First-principles data

With DFT-PBEsol, we obtain for pyrochlore indium digermanate (under an applied pressure of 2 GPa) a directional harmonic mean hole mass ⟨1/mh*⟩⁻¹ of 1.808 mₑ. Calculations on ordered AlP0.5As0.25Sb0.25 (space group R3m, rhombohedral) with DFT-PBE yield a directional harmonic mean hole mass ⟨1/mh*⟩⁻¹ of 0.273 mₑ. With GFN1-xTB (tight binding), we obtain for GaB4P5 (space group Cm, monoclinic) a directional harmonic mean hole mass ⟨1/mh*⟩⁻¹ of 0.246 mₑ. Calculations on ordered CdI1.5Cl0.5 (space group R-3m, rhombohedral) (+1.6% (0001) biaxial strain) with PBE+D3(BJ) yield a directional harmonic mean hole mass ⟨1/mh*⟩⁻¹ of 0.673 mₑ, an energy relative to the unstrained structure of 2.390 meV/atom and an average in-plane stress (σxx + σyy)/2 (tensile > 0) of 0.798 GPa. Calculations on C5Si (space group P3m1, trigonal) (+0.75% (0001) biaxial strain) with DFT-PBE yield a directional harmonic mean hole mass ⟨1/mh*⟩⁻¹ of 0.527 mₑ. With DFT-PBEsol, we obtain for GeSi2 (space group Cm, monoclinic) (+0.8% uniaxial deformation along [010]) (remark: doubtful: the gap is so narrow that the bands may be inverted) a directional harmonic mean hole mass ⟨1/mh*⟩⁻¹ of 0.241 mₑ. Calculations on NbTaO5 (space group Pm, monoclinic) (+2% (010) biaxial strain) with DFT-PBE (remark: doubtful) yield a directional harmonic mean hole mass ⟨1/mh*⟩⁻¹ of 2.191 mₑ. With DFT-PBE, we obtain for Sc2AlN3 (space group C2/m) (-3% uniaxial strain along [100]) a directional harmonic mean hole mass ⟨1/mh*⟩⁻¹ of 0.416 mₑ.